{"formula": "dissociative electron capture by gaseous TaH₄ to give TaH₃ + H⁻", "xc": "ωB97M-V//ωB97X-D3(BJ)", "remark": "not checked against measurements", "thermodynamic threshold energy at 0 K [eV]": 2.29}
{"formula": "bare C54-TiSi2(001)", "case": "surface Si atom (bonded to 3 Si and 4 Ti, and to O of the adsorbate; level with the adsorbate-free surface's top heavy atom) beside intact adsorbed HCOOH, coverage 0.64 per nm²", "xc": "r²SCAN ΔSCF on r²SCAN+rVV10 geometries", "remark": "its lab check passed, but had no case like this; the thin slab distorts; the surface is metastable, as it has a lower form", "binding energy of the Si 2p3/2 photoemission line (zero at the Fermi level, calibrated using one measured line) [eV]": 99.80, "Si 2p3/2 chemical shift referenced to the substrate's own Si 2p3/2 line [eV]": 0.82, "Si 2p3/2 initial-state shift vs. the substrate line [eV]": 0.80, "relaxation contribution to the Si 2p3/2 chemical shift with respect to the substrate peak [eV]": 0.02}
{"formula": "reaction [Al(NH₂OH)(H₂O)₅]³⁺ ⇌ [Al(NH₂OH)(OH)(H₂O)₄]²⁺ + H⁺ in aqueous solution", "case": "ligand, in any protonation state: hydroxylamine", "xc": "DLPNO-CCSD(T)/CBS//B3LYP-D4 plus ωB97M-V/SMD solvation with no outer waters and a literature proton hydration energy", "remark": "the same calculation in ωB97M-V/SMD missed its lab check; the method's mean absolute error on like measurements is 4.4 log units", "acid dissociation constant (pKa) at 25 °C": -1.9}
{"formula": "(100)-oriented Si substrate (2×1, every dimer atom bonded to one H) relative to an amorphous SiO₂ substrate (4.1 OH/nm²)", "case": "initial uptake of (cyclopentadienyl)tris(dimethylamido)hafnium with no inhibitor, at 10 Pa precursor", "xc": "transition-state theory on optB88-vdW//r²SCAN+rVV10 (no better than guessing on published processes)", "remark": "r2SCAN+rVV10 missed its lab check on sticking probabilities; first steps on ideal surfaces, not a film's selectivity; one patch of a glass that a learned potential made; the slab has a lower form; this approach missed its lab check on selectivity", "log10 uptake selectivity (rate on H-terminated Si over rate on SiO₂) at 150 °C": -4.8, "log10 uptake selectivity (rate on H-terminated Si over rate on SiO₂) at 250 °C": -5.1, "log10 uptake selectivity (rate on H-terminated Si over rate on SiO₂) at 350 °C": -5.2}